First-principles data

Formula, Symmetry, Method, Result
CoRuP, No. 216, r²SCAN, number of electrons in occupied 3d states per Co atom 7.9; occupied Co 3d band center relative to the Fermi level -1.55 eV; number of electrons in occupied 4d states per Ru atom 7.3; occupied Ru 4d band center relative to the Fermi level -2.87 eV; number of electrons in occupied 3p states per P atom 3.5; occupied P 3p band center relative to the Fermi level -5.57 eV
K6HgBr8, No. 148, r2SCAN+rVV10, number of electrons in occupied 3p states per K atom 6.0; occupied K 3p band centre relative to the VBM -11.86 eV; number of electrons in occupied 5d states per Hg atom 10; occupied Hg 5d band centre relative to the VBM -5.26 eV; number of electrons in occupied 4p states per Br atom 5.7; occupied Br 4p band centre relative to the VBM -0.84 eV
C6H16Br4Cu2N2, No. 14, r2SCAN+rVV10, number of electrons in occupied 2p states per C atom 2.7; occupied C 2p band centre relative to the VBM -6.70 eV; number of electrons in occupied 4p states per Br atom 5.6; occupied Br 4p band centre relative to the VBM -3.38 eV
half-Heusler DyNiSb, -, r²SCAN, number of electrons in occupied 5p states per Sb atom 3.7; occupied Sb 5p band centre relative to the VBM -3.24 eV
ordered AgInTe0.5S1.5, No. 5, r2SCAN+rVV10, number of electrons in occupied 4d states per Ag atom 9.8; occupied Ag 4d band centre relative to the VBM -3.21 eV; number of electrons in occupied 5s states per In atom 1.0; occupied In 5s band centre relative to the VBM -6.55 eV; number of electrons in occupied 5p states per In atom 1.6; number of electrons in occupied 5s states per Te atom 1.7
BiCdNpO6, No. 163, r²SCAN, number of electrons in occupied 6d states per Np atom 1.7; occupied Np 6d band centre relative to the VBM -4.06 eV; number of electrons in occupied 5f states per Np atom 3.5; occupied Np 5f band centre relative to the VBM -2.59 eV; number of electrons in occupied 2p states per O atom 4.7; occupied O 2p band centre relative to the VBM -2.73 eV
Sr2Cu3InGe4, No. 115, r²SCAN, number of electrons in occupied 4s states per Ge atom 1.6; occupied Ge 4s band center relative to the Fermi level -8.42 eV; number of electrons in occupied 4p states per Ge atom 3.3; occupied Ge 4p band center relative to the Fermi level -2.82 eV
BaAg2GaSn, P4/nmm, r²SCAN, number of electrons in occupied 4p states per Ga atom 2.7; occupied Ga 4p band center relative to the Fermi level -2.20 eV; number of electrons in occupied 5s states per Sn atom 1.7; occupied Sn 5s band center relative to the Fermi level -7.06 eV; number of electrons in occupied 5p states per Sn atom 3.1; occupied Sn 5p band center relative to the Fermi level -2.46 eV